Calculated properties

1. ferroelectric orthorhombic hafnium(IV) oxide, Ti-for-Hf substitution, charge -2, spin 1, about C1 symmetry, nucleus: Hf with 7 O at 2.04 to 2.23 Å, 3.88 Å from the atom with the most spin: DD-PBE0 on HSE06 geometries (remark: the electron may be partly the host's own) net spin on the atom (in its Voronoi cell) 0.004 electrons
2. 4H-carborundum, Al-for-Si substitution complexed with an O-for-C substitution, 4H polytype, charge 0, spin 1/2, on the hexagonal site of C and the quasi-cubic site of Si, about C1 symmetry, nucleus: Si with 4 C at 1.87 to 1.89 Å, 2.9 Å from the atom with the most spin, the highest in isotropic coupling's size of 3 such: PBEsol on HSE06 geometries net spin on the atom (in its Voronoi cell) 0.029 electrons
3. diamond cubic elemental silicon (space group #227), S substitutional complexed with Ni in an interstitial position, charge +1, spin 1/2, about C1 symmetry, nucleus: Si with 1 Ni at 2.28 Å and 3 Si at 2.31 to 2.34 Å, 2.28 Å from the atom with the most spin: DFT-HSE06 net spin on the atom (in its Voronoi cell) 0.178 electrons, net s spin on the atom (in its PAW sphere) 0.005 electrons, net p spin on the atom (in its PAW sphere) 0.067 electrons, net d spin on the atom (in its PAW sphere) -0.001 electrons
4. HfSiO4 (space group I41/amd), P on Si's site next to Ti on Hf's site, charge -3, spin 1, about C1 symmetry, nucleus: Ti with 7 O at 2.10 to 2.44 Å, part of the defect and with the most spin: DFT-HSE06 net spin on the atom (in its Voronoi cell) 1.723 electrons, net s spin on the atom (in its PAW sphere) 0.009 electrons, net p spin on the atom (in its PAW sphere) 0.009 electrons, net d spin on the atom (in its PAW sphere) 1.643 electrons